When K4Ag3AuZr2S8 (C2) (-0.8% axial strain in the [001] direction) is calculated with PBEsol, the mean atomic volume is 25.2 Å^3/atom.

When Y2CoPdC (P4/mmm) ((001)-plane biaxial strain: +2%) is calculated with r²SCAN, the mean atomic volume is 18.2 Å^3/atom.

When CoNi2InSb (P-6m2) (+0.75% axial strain in the [1-100] direction) is calculated with PBEsol, the mean atomic volume is 15.1 Å^3/atom.

When AuNCO (Cmcm) (8 GPa) is calculated with SevenNet-l3i5+D3(BJ) (machine-learned potential), the mean atomic volume is 11.8 Å^3/atom.